Computed values

According to r2SCAN+rVV10, SrMgF4 (Cmc21) has a formation energy per atom of -4.1 eV per atom.